First-principles data

In5NP3As (space group Imm2) (-1% uniaxial strain along [100]) was studied in PBEsol, where its strain energy per atom equals 0.644 meV per atom and its σ_uniaxial (tensile > 0) equals -0.893 GPa.
BaCa2OSb2Sr (space group I4mm) (-2.4% isotropic strain within the (001) plane) was studied in SevenNet-0 (machine-learned potential), where its strain energy per atom equals 7.082 meV per atom and its average in-plane stress (tensile positive) equals -1.631 GPa.
Within PBEsol, HfMg2N4Zr (space group P2/m) (+3.6% isotropic strain within the (010) plane) is found to have a strain energy per atom of 36.52 meV per atom and an average in-plane stress (tensile positive) of 13.86 GPa.
orthorhombic perovskite GaLaO3 (+1.5% isotropic strain within the (001) plane) was studied in r2SCAN, where its strain energy per atom equals 4.544 meV per atom and its average in-plane stress (tensile positive) equals 3.993 GPa.
CdZn3Se2Te2 (space group Pm) (-2.4% biaxial strain in the (010) plane) was studied in SOGGA, where its strain energy per atom equals 9.596 meV per atom and its average in-plane stress (tensile positive) equals -2.336 GPa.
Within CHGNet 0.3.0 (machine-learned potential), MgSSeZn (space group R3m) (+3% (10-10) biaxial strain, out-of-plane dimension fixed) is found to have a strain energy per atom of 13.03 meV per atom and an average in-plane stress (tensile positive) of 2.789 GPa.
Within PBEsol, chalcopyrite GeN2Zn (-1% isotropic strain within the (001) plane) is found to have a strain energy per atom of 1.924 meV per atom and an average in-plane stress (tensile positive) of -2.390 GPa.
As2BaTi (space group P6_3/mmc) (+1.2% isotropic strain within the (0001) plane) was studied in SevenNet-0 (machine-learned potential), where its strain energy per atom equals 1.558 meV per atom and its average in-plane stress (tensile positive) equals 0.805 GPa.